a Ga vacancy near the interface of Al2O3 on GaN(0001) (3.4 Å inside GaN from its Ga-polar (0001) interface with Al2O3 (interface 1), bonded to 4 N) was studied in r2SCAN (remark: one site in one model; one charge is only metastable; the defect moves or rebonds away from this site; includes a wider rearrangement of the stack; not converged with the cell's size; the same calculation in HSE06 missed its lab check), where its transition level above valence band of GaN (+4/+3) equals -0.12 eV and its transition level above valence band of GaN (+2/+1) equals 2.46 eV.

Within HSE06 on r2SCAN geometries, an O atom (bonded to 2 In, 1 Ga and 1 Zn; 3.28 Å from the defect) at an O vacancy (charge +2; the missing O was bonded to 2 In, 1 Ga and 1 Zn; nearest metals In at 2.4 Å, In at 2.5 Å, Zn at 2.5 Å, Ga at 2.9 Å and Ga at 3.4 Å) in a-InGaZnO4 cooled at a rate of 3 × 10¹² K/s (remark: such values missed their lab check; a learned potential made the glass) is found to have a quadrupole coupling C_Q of ¹⁷O of 4.40 MHz.

the reactant complex of the gas-phase abstraction Si(CH3)3(N(CH3)2) + OH → Si(CH2)(CH3)2(N(CH3)2) + H2O (S = 1/2) was studied in PW6B95-D3(BJ)//ωB97X-D3(BJ) (remark: not checked against measurements), where its enthalpy at 298 K relative to the separated reactants equals -41.5 kJ/mol.

The I_C defect in 4H-silicon carbide (P63mc) (4H phase, defect on the C h site, charge state +3, without free-carrier scattering, orientationally averaged) was studied in PBEsol (partly with r2SCAN force constants) + T-matrix and Boltzmann transport (remark: the same calculation in r2SCAN missed its lab check on dopants that give free carriers; the defect's scattering is probably a little low; from a small supercell, whose images affect the defect strongly), where its threshold defect concentration (lowering the lattice thermal conductivity at 300 K by 10%) equals 9.3e+17 cm⁻³ and its threshold defect concentration (lowering the lattice thermal conductivity at 300 K by 50%) equals 2.9e+19 cm⁻³.

Within PBE0-D3(BJ)//ωB97X-D3(BJ), gaseous Mo(C4H6)(CO)2 (name: (butadiene)dicarbonylmolybdenum) (remark: not checked against measurements; a ground state's spin is unsure) is found to have an adiabatic ionization energy of 7.12 eV.

Within r2SCAN, an O atom (bonded to 3 Ga; 3.94 Å from the defect) at interstitial H (charge +1; as a hydroxyl; nearest metals Zn at 2.4 Å, Ga at 2.6 Å, Ga at 2.6 Å, Zn at 2.8 Å and Zn at 2.8 Å) in amorphous Ga-Zn-O with Ga:Zn = 5:1 (remark: not checked against measurements; a learned potential made the glass; without the cell's charged background, about 0.2 eV higher per unit of positive charge; with the core hole its sign may differ) is found to have an initial-state O 1s binding-energy shift (relative to its element's mean in the defect-free film) of 0.02 eV and an initial-state O 1s binding-energy shift (relative to the same atom without the defect) of 0.03 eV.

Within ωB97X-D3(BJ), the gas-phase reaction Ru(dmbd)(CO)2 + Si(NH2)(OSiH3)3 → RuH(NHSi(OSiH3)3)(dmbd)(CO)2 (second reactant: a molecular model of an amino group on oxide; surface modeled: silicon oxynitride; dmbd: 2,3-dimethylbutadiene) is found to have a H-N distance (broken bond, in the product) of 2.49 Å, a H-N Mayer bond order (broken bond, in the product) of 0.00, a Ru-H distance (new bond in the product) of 1.59 Å, a Ru-H Mayer bond order (new bond in the product) of 0.84, a Ru-N distance (new bond in the product) of 2.09 Å and a Ru-N Mayer bond order (new bond in the product) of 0.65.

The reaction Si-N + HF → Si-F + H-N of one molecule with one Si-N bond in Si4O5N2 in non-crystalline form (attack at Si bearing 1 O and 3 N, one 1.71 Å bond chosen as representative, leaving N attached to 3 Si with its other bonds 113° and 119° from it) was studied in transition-state theory on r2SCAN+rVV10 (remark: not checked against measurements; a learned potential made the glass; the attacked bond doesn't fully break; no tunnelling or back reaction), where its log10 of the prefactor in s⁻¹ (including the zero-point term, 25 °C) equals 13.4, its log10 of the rate constant in s⁻¹ (once the molecule is beside the bond, 400 °C) equals 1.0, its log10 of the rate per bond in s⁻¹ (in equilibrium with the gas at 1 bar, 400 °C) equals -2.1, its log10 of the prefactor in s⁻¹ (including the zero-point term, 400 °C) equals 12.6, its log10 of the rate constant in s⁻¹ (once the molecule is beside the bond, 900 °C) equals 5.7 and its log10 of the rate per bond in s⁻¹ (in equilibrium with the gas at 1 bar, 900 °C) equals 1.2.

Within PBE0-D3(BJ)/SMD//B3LYP-D4, HF + Ge(OH)(GeH3)2(SiH3) → GeF(OH)(GeH3)2 + SiH4 (in water) (1 M undissociated species in pure water, implicit solvent only) (remark: checked against only a few measurements; the continuum hydrates HF too weakly) is found to have a Gibbs energy of reaction at 25 °C of -43.5 kJ/mol.

Within r2SCAN-D4//ωB97X-D3(BJ), the gas-phase dissociative electron attachment e⁻ + InMe(OSiH3) → InMe + SiH3O⁻ (remark: not checked against measurements) is found to have a thermochemical threshold energy at 0 K of -0.28 eV.

Al(CH3)I2 adsorbed on Mo(110) was studied in detailed balance with unit sticking on r2SCAN+rVV10//rev-vdW-DF2 (remark: the same calculation in rev-vdW-DF2 missed its lab check on binding energies; a bond is so stretched that an adsorbate may be little more than its pieces; a pose with a barely broken bond is lower; some starts fell apart, so it may be short-lived), where its log10 of the desorption rate constant in s⁻¹ (200 °C) equals -30.0, its log10 of the desorption rate constant in s⁻¹ (300 °C) equals -21.7 and its log10 of the desorption rate constant in s⁻¹ (400 °C) equals -15.9.

Within RPBE-D3//r2SCAN+rVV10, tBuOH adsorbed on bare monoclinic HfO2(-111) (coverage 0.76 per nm², reacted: split into C4H9O (on Hf) and H (on O), 1 O-H bond opened) (remark: other products may be lower) is found to have a reactive adsorption energy from the gas (negative if exothermic) of -1.52 eV.

Within ωB97M-V//ωB97X-D3(BJ), the gas-phase dissociative electron attachment e⁻ + Al(NMe2)3 → Al(NMe2)2 + NMe2⁻ (remark: not checked against measurements) is found to have a thermochemical threshold energy at 0 K of 3.61 eV.

Within RPBE, the migration of a lattice Zr atom into a neighboring V_Zr site in Al3Zr4 (P6/mmm) (2.8 Å hop from the Zr 2e site to a symmetry-equivalent site, Δr = (0, 0, -0.52) in fractional coordinates) (remark: not checked against measurements; not relaxed in its magnetic state) is found to have an energy barrier of 0.30 eV.

Within ωB97M-V//ωB97X-D3(BJ), anion dissociation (NO2⁻ → NO + O⁻, gas phase) (remark: not checked against measurements) is found to have a dissociation energy at 0 K of 3.90 eV.

Within scalar-relativistic r2SCAN, a two-atom system of uncharged V and La in free space (sign convention: + for a positive La end, state: lowest found) is found to have a dipole moment (1.3 Å apart) of 1.06 D, a dipole moment (1.4 Å apart) of 1.02 D, a dipole moment (1.5 Å apart) of 0.83 D, a dipole moment (1.6 Å apart) of 0.81 D, a dipole moment (1.8 Å apart) of 1.41 D and a dipole moment (2 Å apart) of 3.99 D.

Within DLPNO-CCSD(T)/CBS//B3LYP-D4 plus ωB97M-V/SMD solvation, the Si–N bond-breaking reaction of SiF3-NHSiH3 (a cluster representing silicon nitride) with F⁻ and NH4⁺ in water (associative reaction path, 1 M etchant as a preformed complex, 3 added explicit waters) (remark: this method missed its lab check) is found to have a Gibbs energy of the reactant complex relative to the separated reactants (25 °C) of 19.4 kJ/mol, a Gibbs energy of the first transition state relative to the separated reactants (Si-F forms, 25 °C) of 21.2 kJ/mol, a Gibbs energy of the first intermediate relative to the separated reactants (adduct, 25 °C) of -28.5 kJ/mol, a Gibbs energy of the second intermediate relative to the separated reactants (adduct, 25 °C) of 13.8 kJ/mol, a Gibbs energy of the third transition state relative to the separated reactants (H transfer, 25 °C) of 14.9 kJ/mol and a Gibbs energy of the third intermediate relative to the separated reactants (adduct, 25 °C) of -21.1 kJ/mol.

Within r2SCAN+rVV10, a top Si atom (originally bonded to 4 O) carrying 3 CH3COO (the surface has 3 H on its O atoms) on amorphous SiO2 bearing 1.4 free OH groups per nm² (1.45 nm² surface cell) (remark: a state may be metastable; another bridge of the slab opens too; one patch of a glass that a learned potential made; the site is in a strained three-membered ring; the surface is metastable, as it has a lower form) is found to have a Bader charge of the Si atom of 3.33 e, a total Bader charge of the ligands of -2.49 e, an outward displacement of the Si atom of 1.56 Å, a length of the Si atom's shortest bond to the surface of 1.59 Å and a number of the Si atom's remaining bonds to the surface of 1.

Within B3LYP-D4/C-PCM with no outer waters, the uncharged aqueous species [RuF2(H2O)4] (octahedrally coordinated, singlet spin state) is found to have a highest harmonic wavenumber of 3798 cm-1.

β-Ga2O3 (C2/m) with Ge on 1.67% of the Ga sites (6.3×10²⁰ cm⁻³) (periodic array of neutral dopants, site beside 4 O, at the undoped r2SCAN lattice, site symmetry m, no spin-orbit coupling) was studied in LAK on r2SCAN geometries (remark: not checked against measurements; another form is close in energy, and other methods may prefer it), where its band velocity relative to the undoped band's (corrected for the array's band folding, at the Fermi surface) equals 1, its spectral weight kept by the unfolded band (at the Fermi surface) equals 98 %, its share of the band on Ge (at the Fermi surface) equals 2.1 % and its share of the band on the replaced atom before doping (at the Fermi surface) equals 0.8 %.

Within r2SCAN+rVV10, CoCp2 adsorbed on bare C54-TiSi2(001) (molecularly adsorbed at 0.64 per nm²) (remark: not checked against measurements; partly dissociated, with a bond stretched by over 18%; the thin slab distorts; the surface is metastable, as it has a lower form) is found to have an adsorption energy (negative if bound) of -2.81 eV.

Within r2SCAN+rVV10, AlMe3 adsorbed on TiN(111), with a full layer of O in the places of the next N (coverage 1.08 per nm², reacted: split into AlC2H6 (on O) and CH3 (on Ti), 1 Al-C bond opened) (remark: not checked against measurements; an idealized termination; counts from the monomer, though the vapour can be largely dimers; other products may be lower) is found to have a reactive adsorption energy from the gas (negative if exothermic) of -1.63 eV.

Interstitial Co diffusion in tungsten disilicide (WSi2) (I4/mmm) was studied in optB86b-vdW on r2SCAN geometries (remark: not checked against measurements; may not be converged with the cell's size), where its solution energy at the highest saddle (against bulk Co) equals 5.57 eV.

Within LAK + Landauer transport, C at the Σ11 (113)[1-10] symmetric tilt grain boundary in fcc Rh (interstitial, 1.19 solute atoms/nm²) (remark: the same calculation in r2SCAN missed its lab check on pure metals' clean boundaries; may not be converged) is found to have a specific resistance added to the clean boundary's of 0.016 fΩ m², a specific resistance of 0.202 fΩ m², a mean electron reflection probability of 32.4 % and a Landauer conductance per area of 1.608 ×10¹⁵ S/m².

Within r2SCAN, chlorine substituting for oxygen in amorphous indium zinc oxide with In:Zn = 5:1 (remark: a learned potential made the glass; not checked against measurements; some sites trap no further electrons; some of its traps are shallow in r2SCAN, and may ionise in a larger cell) is found to have a standard deviation over sites of the transition level (+1/-1) of 0.23 eV.

Within r2SCAN, the Ta_Ge defect in argutite (germania) (defect charge of +1) is found to have a Bader charge of O (mean over 6 atoms 2.0 Å from the defect's centre) of -1.26 e, a Bader charge of Ge (mean over 2 atoms 2.9 Å from the defect's centre) of 2.59 e, a Bader charge of O (mean over 4 atoms 3.3 Å from the defect's centre) of -1.29 e and a Bader charge of O (mean over 3 atoms 3.4 Å from the defect's centre) of -1.29 e.

Within r2SCAN, a Ga atom (neighbours O at 1.80, 1.83, 1.85 and 1.86 Å; nearest metal Ga at 2.99 Å; 3.25 Å from the defect) at an O vacancy (charge +1; the missing O was bonded to 3 Ga; nearest metals Ga at 1.9 Å, Ga at 2.2 Å, Ga at 2.3 Å, Ga at 3.3 Å and Ga at 3.4 Å) in amorphous Ga2O3 (remark: a learned potential made the glass; this form is never the stable one in HSE06) is found to have a net s spin on the atom (in its PAW sphere) of -0.001 electrons, a net p spin on the atom (in its PAW sphere) of -0.001 electrons and a net d spin on the atom (in its PAW sphere) of 0.000 electrons.

Within HSE06-D3(BJ)//r2SCAN+rVV10, tetrakis(dimethylamido)hafnium adsorbed on a full inhibitor layer of aniline (bound by aniline + OH* → C6H6N* + H2O; 2.3 per nm²) on hydroxylated monoclinic ZrO2 (-111) surface with a bridging OH density of 4.5 nm⁻² (1.33 nm² supercell) (remark: not checked against measurements; it binds more strongly between the inhibitors) is found to have a molecular adsorption energy (negative if bound) of -1.13 eV.

Within rev-vdW-DF2, loss of one F atom from adsorbed SiH3F to the surface, forming SiH3* and F*, on Si-terminated TaSi2(10-12) (remark: not checked against measurements) is found to have a reaction energy (each species adsorbed separately) of -0.01 eV.

gaseous Rh(MeCp)(CO) (name: carbonyl(methylcyclopentadienyl)rhodium) was studied in r2SCAN-D4//ωB97X-D3(BJ) (remark: a ground state's spin is unsure), where its electronic energy of the triplet relative to the singlet equals 0.02 eV.

the aqueous conversion of [Cu(C2H7NO)(OH)(H2O)2]⁺ (square pyramidal, doublet, ligand bound by 1 alcohol OH and 1 amine N, protonated at coordinated alcohol O) to [Cu(C2H6NO)(H2O)3]⁺ (square pyramidal, doublet, ligand bound by 1 alcohol O and 1 amine N) (balanced by liquid water; ligand, in any protonation state: ethanolamine) was studied in PBE0-D3(BJ)/SMD//B3LYP-D4 with no outer waters (remark: not checked against measurements), where its standard Gibbs energy change at 25 °C equals -3.7 kJ/mol.

Within RPBE, cubic rhodium silicide (P213) (remark: not checked against measurements) is found to have an electron-phonon coupling constant λ of 0.138, a transport electron-phonon coupling constant λ_tr of 0.136 and a logarithmic average phonon energy ω_log of 22.0 meV.